Computed values

Crystal	Symmetry	Case	Theory	Near-Fermi-level density of states (DOS, window half-width ≈ 0.4 eV) [states/eV per atom]
trigonal In3PSb2	P3m1	substitutional Ge impurity at the Sb site (Ge_Sb) (site 2 of 2), 25% Ge doping	r²SCAN+D3(BJ)	0.205